[PBEsol ΔSCF on r2SCAN+rVV10 geometries] TMS-functionalized α-cristobalite SiO2(101) with 2.4 O-TMS and 2.4 OH per nm², O atom (in a molecule with no bond to the surface; bonded to C; accepting an H bond from O) of intact adsorbed acetic acid, coverage 0.61 per nm² (remark: its lab check passed, but had no case like this; one of several forms of this termination; at best metastable, as a reacted form is lower): core-level O 1s binding energy (from the vacuum level of the adsorbate-free surface, calibrated to one measured line) = 537.15 eV, core-level O 1s binding-energy shift (relative to the substrate's own line) = -0.07 eV